DFT results

SmRu2SiP (P4/mmm), no spin | PBE | density: 8.20 g/cm³ | states at Fermi level: 0.35 per eV per atom